First-principles data

low-density amorphous InGaZnO4 (5.53 g/cm³), O atom (of a hydroxyl; neighbours Ga at 1.88 Å (which has 4 O), In at 2.18 Å (5 O); H at 0.988 Å; 0.99 Å from the defect) at interstitial H (charge +1; as a hydroxyl; nearest metals Ga at 2.3 Å, In at 2.8 Å, In at 2.9 Å, In at 3.2 Å and In at 3.3 Å)
functional: LAK on r²SCAN geometries
remark: such values missed their lab check; a learned potential made the glass
electric quadrupole coupling constant C_Q of the O-17 nucleus: 7.03 MHz
asymmetry ηQ of the quadrupole coupling tensor: 0.55